First-principles data

When the (11-20) surface of PdNiF6 (#148) (7.4 Å thick) is calculated with HISS, the net magnetic moment μ is 0.25 μB per atom.

When a neutral lithium interstitial defect in α-CaB2H8 (#70) (44-atom cell, chemical potentials of the pure elements) is calculated with MS2 (remark: doubtful: it includes the strain energy of another functional's geometry), the ΔE_f is 1.07 eV.

We ran rVV10 on a neutral Ca vacancy in Ca2HgBr6 (C2/m) (27-atom cell, from the pure elements) and found that its ΔE_f is 7.79 eV.

We ran r²SCAN on Au4In4TeSe7 (#6) and found that its average volume per atom is 29.7 Å3/atom.

We ran r²SCAN on an iridium substitutional on platinum in NiAs-type PtSn (#194) (site fraction 1/16) and found that its lattice parameter a is 4.127 angstrom, its lattice constant c is 5.486 angstrom, its average of the 8 shortest interatomic distances from the doping site is 2.721 angstrom and its per-atom volume change ΔV/V_0 is -0.322 %.

When Li2TlAsS4 (#121) is calculated with TASK, the computed largest gap near E_F is 2.197 eV and the computed gap between the highest occupied and lowest unoccupied levels is 2.197 eV.

When Ce3Rh2 (#148) is calculated with MACE-MPA-0 (machine-learned potential), the enthalpy of formation is -0.60 eV per atom.

When a neutral carbon-site vacancy (site 4 of 4) in SiGe3C4 (#8) (32-atom host supercell) is calculated with HSE06@PBE, the computed largest gap near E_F is 0.565 eV and the computed gap between the highest occupied and lowest unoccupied levels is 0.348 eV.

When a neutral phosphorus-site vacancy (site 3 of 4) in Al2PAs (#1) (32-atom host supercell) is calculated with r²SCAN, the average displacement of first-nearest-neighbor atoms away from the defect site is -0.141 angstrom and the max. displacement of host atoms is 0.443 angstrom.

When a calcium substitutional on lithium in LiIrF6 (#148) (site fraction 1/4) is calculated with r²SCAN (remark: doubtful), the lattice parameter a is 5.068 angstrom.

When the (100) surface of CdZn2S3 (#44) (5.8 Å thick) is calculated with HSE, the electron affinity (EA) is 3.41 eV.

We ran HSE12 on a (001) film of MoNiB2 (about 13 Å thick (on the ordered crystal's own axes)) and found that its computed VBM–CBM gap is 0.00 eV.

We ran HSE on the (010) surface of K3Na2I5 (#71) (6.8 Å thick) and found that its electron affinity (EA) is 1.63 eV.

We ran LDA on the (001) surface of NbIr2 (#141) (12.0 Å thick) and found that its computed VBM–CBM gap is 0.00 eV.

When a two-dimensional (2D) nanosheet of Ca2MnI6 (#148) (2L) is calculated with optB88-vdW, the electron affinity (EA) is 4.23 eV.

We ran r²SCAN on a neutral zinc-site vacancy (4-fold site) in ZnV2O4 (#160) (28-atom host supercell) and found that its computed gap between the highest occupied and lowest unoccupied levels is 0.000 eV.

When Ca2MnBr6 (#12) is calculated with optPBE-vdW, the net magnetic moment μ is 0.56 μB per atom.

We ran r²SCAN on the (100) surface of Y5CS5 (C2/m) (17.2 Å film) and found that its average nearest-neighbor distance ⟨d_NN⟩ is 2.610 angstrom, its slab thickness d between the centres of the outermost atoms is 15.81 angstrom and its closest atom–atom distance is 2.384 angstrom.

When the (100) surface of Cs2CaClI3 (#71) (10.7 Å thick) is calculated with HSE, the computed direct gap E_g,dir is 4.838 eV.

When the (010) surface of Ge2STe (P21/m) (10.0 Å film) is calculated with HSE, the computed direct gap E_g,dir is 1.327 eV.

When MnZnGa2 (#123) is calculated with PBEsol+DMFT, the largest long-lived d-shell local moment in the paramagnetic state is 2.836 Bohr magnetons and the largest instantaneous d-shell moment m_inst is 3.135 Bohr magnetons.

We ran MS-PBEl on Nb3WS8 (#8) and found that its computed VBM–CBM gap is 0.00 eV.

We ran r²SCAN on Na2Li2SnO4 (#2) and found that its average volume per atom is 11.8 Å3/atom.

When the (110) surface of Sr2Au2Bi (#65) (4.5 Å thick) is calculated with GGA-PBEsol, the surface formation energy is 0.84 J/m^2.

We ran LDA on Sc6ZnIn (P4/mmm) and found that its electronic density of states near the Fermi level (within about 0.4 eV) is 1.416 states/eV per atom.

When the (10-10) surface of Cd5ZnSe6 (#157) (19.1 Å thick) is calculated with PET-MAD-S 1.6 (machine-learned potential), the surface formation energy is 0.33 J/m^2.

When a two-dimensional (2D) nanosheet of HfSnSSe3 (#6) (2L) is calculated with MS-B86bl, the computed VBM–CBM gap is 0.00 eV.

When Ag2HPS4 (P1) is calculated with PET-OMat-S (machine-learned potential), the bulk elastic modulus is 20 GPa.

When an iron substitutional on titanium (site 1 of 2) in HfTi2NbN4 (#99) (site fraction 1/8) is calculated with HSE (remark: doubtful: it includes the strain energy of another functional's geometry), the substitutional energy is 3.09 eV.

When In substituting for Pd in TiPd2 (I4/mmm) (1 in 18) is calculated with GGA-PBEsol, the electronic density of states near the Fermi level (within about 0.4 eV) is 0.592 states/eV per atom.

When a gold substitutional on antimony in famatinite Cu3SbS4 (#121) (site fraction 1/4) is calculated with vdW-DF3-opt2, the electronic density of states near the Fermi level (within about 0.4 eV) is 0.415 states/eV per atom.

We ran GGA-PBEsol on a neutral phosphorus-site vacancy (next to 4 Ga) in In3Ga5P2Sb6 (#25) (32-atom host supercell) (remark: doubtful) and found that its net spin magnetisation per cell is 0.153 Bohr magnetons and its maximum spin magnetic moment on a single atom is 0.012 Bohr magnetons.